{"formula": "La6GaSi2", "sg": "P-62m", "xc": "r2SCAN+rVV10", "total magnetic moment per atom [μB/atom]": 0.00}
{"formula": "ordered Cd0.75Zn0.25S", "sg": "P-43m", "xc": "G0W0 with spin-orbit coupling", "calculated band gap [eV]": 2.58}
{"formula": "Th6Mn23-type Zr6Fe23(100)", "sg": "Fm-3m", "xc": "RPBE", "hydrogen adsorption energy calculated with the RPBE functional [eV]": -0.83, "OH adsorption energy (RPBE) [eV]": -1.84, "difference in adsorption energy (H minus OH) calculated with the RPBE functional [eV]": 1.01}
{"formula": "SrLa3MgAlO8", "sg": "Amm2", "xc": "the study of doping limits (r2SCAN, against HSE06's band edges)", "upper limit of the Fermi level under n-type doping, measured down from the CBM [eV]": 0.16, "p-type pinning energy relative to the VBM [eV]": 1.69}
{"formula": "CoAsP", "sg": "P21/c", "case": "(100) surface", "xc": "DFT-r2SCAN", "remark": "on (100), N next to As, H to Co", "energy barrier for NH3 dissociation from the molecularly adsorbed state (r²SCAN) [eV]": 1.50, "r2SCAN activation energy for NH3 dissociation from the gas phase [eV]": 0.67, "r2SCAN energy of NH3 fragments coadsorbed on neighboring sites [eV]": 0.08, "DFT-r2SCAN transition-state energy for bond cleavage in NH3 [eV]": 0.668}
{"formula": "LaNiBN", "sg": "P4/nmm", "xc": "DFT-r2SCAN", "shear modulus G [GPa]": 61, "modulus of elasticity in tension [GPa]": 163}
{"formula": "Sc6Pd7Al16", "sg": "Fm-3m", "case": "(311) surface", "xc": "r2SCAN+rVV10", "surface energy γ [J m⁻²]": 1.75}
{"formula": "CaSeO4", "sg": "I41/a", "case": "(121) surface", "xc": "DFT-r2SCAN", "surface energy γ [J m⁻²]": 0.62}
{"formula": "body-centered cubic vanadium", "xc": "DFT-r2SCAN", "D_calc [g/cm^3]": 6.38, "cohesive energy of the solid [eV atom⁻¹]": 4.67, "N(EF) [per eV per atom]": 1.67, "measured": "density = 5.98 g/cm³ (bcc), cohesive energy = 502 kJ/mol (heat of atomization)"}
{"formula": "FeCoAl2", "sg": "P4/mmm", "xc": "DFT-r2SCAN", "calculated band gap [eV]": 0.00}
{"formula": "molybdenum monoboride(112)", "sg": "I4_1/amd", "xc": "DFT-r2SCAN", "r2SCAN-calculated fluorine adsorption energy ΔE_F [eV]": -0.717}
{"formula": "AgCuGa2O4", "sg": "P-6m2", "xc": "r2SCAN+rVV10", "E_form [eV atom⁻¹]": -1.51}
{"formula": "honeycomb layered Na3BiNi2O6(010)", "xc": "r2SCAN+U", "surface energy γ [J m⁻²]": 1.09}
{"formula": "TlCu3S2(001)", "sg": "C2/m", "xc": "r2SCAN+rVV10", "E_vac − E_VBM [eV]": 3.57}
{"formula": "rock-salt TiN", "sg": "Fm-3m", "case": "dilute Ga solute", "xc": "DFT-r2SCAN", "enthalpy of solution of Ga substituting for Ti [eV]": 1.47, "E_sol(Ga_Ti) at the solubility limit [eV]": 1.75, "Ga_Ti defect relaxation volume ΔV_rel [Å³]": 0.4, "Eb(Ga_Ti–vacancy) [eV]": -0.01}
{"formula": "ZrNbGa(21-30)", "sg": "P6_3/mmc", "xc": "r2SCAN+rVV10", "work function Φ [eV]": 4.16}
{"formula": "Fe2Co5", "sg": "C2/m", "case": "(10-1) surface", "xc": "DFT-r2SCAN", "surface energy γ [J m⁻²]": 2.75}
{"formula": "Sc3GaO6", "sg": "Ia-3", "xc": "DD-r2SCANH with spin-orbit coupling", "calculated band gap [eV]": 5.38}
{"formula": "Ag2CdGeTeSe3", "sg": "P1", "case": "carriers: holes", "xc": "HSE06 with spin-orbit coupling where it matters, averaged at 300 K, over all directions", "average hole effective mass (HSE06) [m_0]": 0.56}
{"formula": "ordered GeTe0.5Se0.5", "sg": "R-3m", "xc": "DFT-r2SCAN", "volume [Å^3/atom]": 24.4}
{"formula": "MgZr8(041)", "sg": "Cmcm", "xc": "DFT-PBEsol", "surface energy γ [J m⁻²]": 1.75}
{"formula": "ThFe2Co3", "sg": "Cmmm", "xc": "DFT-r2SCAN", "E_form [eV atom⁻¹]": -0.05}
{"formula": "Hf7WN8(210)", "sg": "Fm-3m", "xc": "r2SCAN+rVV10", "surface energy γ [J m⁻²]": 2.57}
{"formula": "KMgAs(001)", "sg": "P4/nmm", "xc": "RPBE", "remark": "relaxed again to a volume 9% larger than its try's", "hydrogen adsorption energy calculated with the RPBE functional [eV]": 1.25}
{"formula": "LaLuO3", "sg": "Pnma", "xc": "a fit to the RPA's screening (on r2SCAN's bands)", "range-separation parameter μ [Å⁻¹]": 1.44}
{"formula": "La2Ni2Si2C", "sg": "C2/m", "xc": "DFT-r2SCAN", "D_calc [g/cm^3]": 6.02, "E_compound − E_competing phases [meV atom⁻¹]": 90, "cohesive energy of the solid [eV atom⁻¹]": 5.46, "N(EF) [per eV per atom]": 0.49}
{"formula": "Ti2SnO6(10-11)", "sg": "P-31m", "xc": "DFT-r2SCAN", "surface energy γ [J m⁻²]": 0.95}
{"formula": "Al4As2O9", "sg": "Pbam", "xc": "DFT-HSE06", "calculated minimum vertical gap between the valence and conduction bands [eV]": 5.30}
{"formula": "CaBiO2Cl", "sg": "P21/m", "case": "gap: G0W0, wavelength: 589, thickness: 500", "xc": "r2SCAN with spin-orbit coupling, by independent particles and with the shift to G0W0's gap, at 589 nm", "real part of the refractive index at 589 nm including spin-orbit effects (provided the direct gap exceeds the photon energy)": 1.96, "optical birefringence at λ = 589 nm (spin-orbit interaction included, provided ħω is below the direct bandgap)": 0.119}
{"formula": "YAgSb2(103)", "sg": "P4/nmm", "xc": "DFT-r2SCAN", "work function Φ [eV]": 4.29}
{"formula": "NaSc4S5", "sg": "Immm", "xc": "DFT-r2SCAN", "bulk modulus B [GPa]": 89}
{"formula": "PrPt3B(111)", "sg": "P4mm", "xc": "RPBE", "hydrogen adsorption energy calculated with the RPBE functional [eV]": -0.45, "sulfur adsorption energy calculated with the RPBE functional [eV]": -1.563, "ΔE_H* − ΔE_S* (RPBE) [eV]": 1.11}